{"compound": "[MoCl5(H2O)] + Cl⁻ = [MoCl6]⁻ + H2O in water", "method": "LC-ωPBE-D3(BJ)/SMD//B3LYP-D4 with no outer waters", "remark": "the same calculation in ωB97M-V/SMD missed its lab check; the method's mean absolute error on like measurements is 8.8 log units", "log10 of the stability constant at 25 °C": 10.8}
{"compound": "NF3 adsorbed on hydroxylated m-ZrO2(-111), 4.5 bridging OH nm⁻²", "system": "coverage 0.75 per nm², intact", "method": "r²SCAN+rVV10", "remark": "at best metastable, as a reacted form is lower in r2SCAN+rVV10", "shortest bond from adsorbate N to surface Zr [Å]": 2.69, "largest F-N bond length change upon adsorption [Å]": -0.016}
{"compound": "AlCl3 on the clean WC(0001) surface, W-terminated", "system": "coverage 1.14 per nm², intact", "method": "rev-vdW-DF2", "remark": "the same calculation in r2SCAN+rVV10 missed its lab check; at best metastable, as a reacted form is lower in r2SCAN+rVV10", "E_ads (vs. ½ Al2Cl6) [eV]": -1.85}
{"compound": "Al-substituted wurtzite Ga0.75Sc0.25N (33.3% cation-site substitution)", "system": "stress-free, one quasi-random Ga20Al16Sc12N48 cell", "method": "r²SCAN+rVV10", "remark": "not checked against measurements", "open-circuit longitudinal sound velocity along the c axis [km/s]": 8.08}
{"compound": "reaction C6H6* → CHCHCHCHCHCH* on Ni(111)", "method": "harmonic transition-state theory on RPBE//rev-vdW-DF2", "log10 k_f(200 °C) in s⁻¹": 0.7, "log10 k_f(300 °C) in s⁻¹": 2.9, "log10 k_f(400 °C) in s⁻¹": 4.4, "common logarithm of the rate constant of the back reaction in s⁻¹ at 300 °C": 10.9, "log10 of the reactive sticking coefficient at 300 °C": -14.0}
{"compound": "O-O dimer formed by self-trapped holes (peroxide, defect charge +2) in a-In2O3", "system": "on atoms within a few Å of an O site at the top of the valence band, originally bonded to In at 2.09 Å, In at 2.15 Å, In at 2.25 Å", "method": "r²SCAN", "remark": "a learned potential made the glass; not checked against measurements, and a related check on crystals missed; one site in one model", "transition level (2+/0) below E_c [eV]": 0.86, "transition level (2+/0) above E_v [eV]": 0.32}
{"compound": "neutral La atom interacting with a neutral Pt atom in vacuum", "system": "lowest electronic state found, spin-unrestricted", "method": "scalar-relativistic Hartree-Fock", "remark": "unlike r2SCAN's", "net number of unpaired electrons at 0.7 Å": 5}
{"compound": "gaseous TiCp2", "system": "name: bis(cyclopentadienyl)titanium", "method": "ωB97M-V//ωB97X-D3(BJ)", "titanium 3d content of the orbital vacated by vertical electron removal [%]": 84, "titanium 4s content of the orbital vacated by vertical electron removal [%]": 10, "RMS radius of the orbital vacated by vertical ionization [Å]": 1.3}
{"compound": "amorphous SiO2 bearing 4.1 OH per nm², with adsorbed Mo(CO)6", "system": "coverage 0.69 per nm², intact", "method": "r²SCAN+rVV10", "remark": "one small patch, and a learned potential made the glass; the surface is metastable, as it has a lower form", "closest H···O hydrogen-bonding contact, surface O-H as donor [Å]": 1.90, "largest Mo-C bond length change upon adsorption [Å]": -0.056, "largest C-O bond length change upon adsorption [Å]": 0.020}
{"compound": "F-covered Si(100)-p(2×1) with all dimers doubly occupied (one F per dimer Si)", "system": "surface Si atom (bonded to 3 Si, and to Cl of the adsorbate; 1.5 Å below the adsorbate-free surface's top heavy atom) beside reacted BCl3 (split into BCl2F (with F from the slab, with no bond to the surface) and Cl (on Si)), coverage 0.85 per nm²", "method": "r²SCAN+rVV10", "remark": "other products may be lower", "minimum Si–Si bond length [Å]": 2.35, "d_max(Si–Si) [Å]": 2.42, "Si(surface)-Cl(adsorbate) bond distance [Å]": 2.06}
{"compound": "perovskite CaTiO3", "system": "(001) film clamped to the lattice of SrRuO3, space group Pmn21, pseudocubic axes a ≤ b", "method": "LDA", "remark": "the same calculation in PBEsol on the r2SCAN+rVV10 structure missed its lab check", "ion-clamped dielectric constant in the a direction": 5.83, "ε_∞ (E ∥ b)": 5.83, "cc component of the high-frequency dielectric tensor ε_∞": 6.13}
{"compound": "3C-SiC:Ga (F-43m, 1.56% of C sites, [Ga] = 7.6×10²⁰ cm⁻³)", "system": "periodic array of neutral dopants, at the undoped r2SCAN lattice, no spin-orbit coupling", "method": "TASK on r²SCAN geometries", "remark": "not checked against measurements", "total moment μ_tot per dopant [μB]": 1, "Ga local moment [μB]": 0.23, "spin magnetic moment on the atoms coordinating Ga [μB]": 0.18}
{"compound": "zinc-blende aluminium arsenide", "system": "Ge atom occupying an Al lattice site", "method": "DD-RSH-CAM", "Ge–As nearest-neighbour bond length for charge +1 [Å]": 2.46, "Ge displacement from the ideal lattice site, charge state +1 [Å]": 0.02, "Ge–As nearest-neighbour bond length for charge 0 [Å]": 2.51, "Ge displacement from the ideal lattice site, charge state 0 [Å]": 0.07, "Ge–As nearest-neighbour bond length for charge -1 [Å]": 2.49, "Ge displacement from the ideal lattice site, charge state -1 [Å]": 1.41}
{"compound": "reaction Al(CH3)* → Al* + CH3* on Al/Sc-terminated Al3Sc(111) precovered with 13.8 Al per nm²", "system": "1.16 nm² cell", "method": "r²SCAN+rVV10//rev-vdW-DF2", "remark": "the same calculation in rev-vdW-DF2 missed its lab check on clean surfaces' barriers", "activation energy from the adsorbed reactant [eV]": 0.98, "transition-state energy relative to the separately adsorbed products [eV]": 0.54, "ΔE_TS relative to the clean surface (gas-phase reference for both) [eV]": 0.00}
{"compound": "Pca2₁ ZrO2 with 6.25% La on cation sites, compensated by vacancies on 1.56% of O sites", "system": "(001) film at -3% biaxial strain, one quasi-random Zr30La2O63 cell, single domain, axis 1 the long one and 3 along the polarization as counted from fluorite", "method": "PBEsol", "remark": "not checked against measurements", "piezoelectric coefficient e31 [C m⁻²]": -0.33, "piezoelectric coefficient e32 [C m⁻²]": -1.78, "piezoelectric coefficient e15 [C m⁻²]": 0.05, "piezoelectric coefficient e24 [C m⁻²]": 0.86}
{"compound": "interstitial O in a-InGaZnO4 at a reduced density of 5.24 g/cm³", "system": "at a site where it rests at charge 0 as a peroxide ion, with O bonded to Ga at 1.93 Å, In at 2.28 Å, and O bonded to Zn at 1.96 Å, In at 2.22 Å", "method": "DD-PBE0", "remark": "a learned potential made the glass; not checked against measurements, and a related check on crystals missed; a single hole may be bound too weakly; one site in one model; a lower form of another sort isn't counted", "acceptor level (0/−) below E_c [eV]": 1.08, "double acceptor level (−/2−) below E_c [eV]": 1.69, "acceptor level (0/−) above E_v [eV]": 2.59, "double acceptor level (−/2−) above E_v [eV]": 1.97}